| Crystal | Space group | Case | Functional | Result |
|---|---|---|---|---|
| IrRhIn2 | P4/mmm | - | DFT (LDA) | density of states within about 0.4 eV of the Fermi energy 0.457 states/eV per atom |
| hexagonal Mo2S8WZr | No. 187 | neutral S vacancy (site 4 of 4), 36-atom cell | OFR2 | density of states within about 0.4 eV of the Fermi energy 0.204 states/eV per atom |
| tetragonal Al9NbTi2 | No. 139 | neutral Ti vacancy, 48-atom cell | r²SCAN+SOC | density of states within about 0.4 eV of the Fermi energy 0.330 states/eV per atom |
| tetragonal N5Ti4 | No. 87 | vanadium at the Ti position, 1 in 16 | r²SCAN+SOC | density of states within about 0.4 eV of the Fermi energy 0.256 states/eV per atom |
| cubic Co4IrNb | No. 216 | neutral Co vacancy, 24-atom cell | DFT-PBEsol | density of states within about 0.4 eV of the Fermi energy 1.273 states/eV per atom; spin polarization near the Fermi level -47.09 %; total spin magnetic moment of the cell 20.99 μ_B; largest local magnetic moment (spin contribution) 1.461 μ_B |
| hexagonal Ca2HfIr3 | No. 194 | - | hybrid DFT (HSE06) | density of states within about 0.4 eV of the Fermi energy 0.495 states/eV per atom |
| 5H-AlCaSi | - | - | HISS | density of states within about 0.4 eV of the Fermi energy 0.244 states/eV per atom |
| Ba2VO4 | I4/mmm | - | DFT-PBEsol | density of states within about 0.4 eV of the Fermi energy 0.351 states/eV per atom; spin polarization near the Fermi level 69.25 %; largest local magnetic moment (spin contribution) 0.604 μ_B |
| tetragonal Au2PtZn | No. 123 | - | DFT-PBEsol | density of states within about 0.4 eV of the Fermi energy 0.190 states/eV per atom |
| tetragonal SnTe4Y5 | No. 87 | neutral H in an interstitial position, 30-atom cell | DFT (LDA) | density of states within about 0.4 eV of the Fermi energy 0.455 states/eV per atom |
| rhombohedral Nb3W | No. 166 | neutral W-on-Nb antisite, 32-atom cell | hybrid DFT (HSE06) | density of states within about 0.4 eV of the Fermi energy 0.910 states/eV per atom |
| orthorhombic nickel monoboride | No. 63 | Br at the B position, 1 in 12 | AM05 | density of states within about 0.4 eV of the Fermi energy 0.416 states/eV per atom |
| tetragonal Au6Cu | No. 123 | neutral Au vacancy (8-fold site), 28-atom cell | r²SCAN+SOC | density of states within about 0.4 eV of the Fermi energy 0.279 states/eV per atom |
| orthorhombic AuIr5Zn6 | No. 71 | neutral Au-on-Ir antisite (site 1 of 3), 24-atom cell | DFT-PBEsol | density of states within about 0.4 eV of the Fermi energy 0.399 states/eV per atom |
| Sr2Pt4GaAl3 | C222 | La substituting for Sr, 1 in 6 | hybrid DFT (HSE06) | density of states within about 0.4 eV of the Fermi energy 0.419 states/eV per atom |
| YPdZn | P31m | - | r²SCAN+SOC | density of states within about 0.4 eV of the Fermi energy 0.623 states/eV per atom |
| tetragonal Al6PtSr | No. 123 | Cu at the Pt position, 1 in 4 | DFT-PBEsol | density of states within about 0.4 eV of the Fermi energy 0.284 states/eV per atom |
| orthorhombic Pd17PtTe12 | No. 38 | - | DFT (r2SCAN) | density of states within about 0.4 eV of the Fermi energy 0.527 states/eV per atom |
| cubic IrTa3 | No. 223 | - | vdW-DF-C09 | density of states within about 0.4 eV of the Fermi energy 0.569 states/eV per atom |
| NiTeO2 | R-3m | - | DFT (r2SCAN) | density of states within about 0.4 eV of the Fermi energy 0.276 states/eV per atom; largest local magnetic moment (spin contribution) 1.620 μ_B |
| tetragonal Co2GaHf2InIr2 | No. 115 | neutral Co-on-Ga antisite, 32-atom cell | DFT (r2SCAN) | density of states within about 0.4 eV of the Fermi energy 0.336 states/eV per atom; spin polarization near the Fermi level 49.91 %; total spin magnetic moment of the cell 10.46 μ_B; largest local magnetic moment (spin contribution) 2.177 μ_B |
| face-centered cubic platinum | - | substitutional Mg atom, 1 in 27 | r²SCAN+SOC | density of states within about 0.4 eV of the Fermi energy 1.213 states/eV per atom |
| trigonal Au3In3PdSn3 | No. 156 | neutral Au-on-In antisite (next to 4 Au, 3 In and 3 Sn), 30-atom cell | hybrid DFT (HSE06) | density of states within about 0.4 eV of the Fermi energy 0.285 states/eV per atom |
| Ba2CaMg3 | P4/mmm | - | rMGGAC | density of states within about 0.4 eV of the Fermi energy 0.880 states/eV per atom |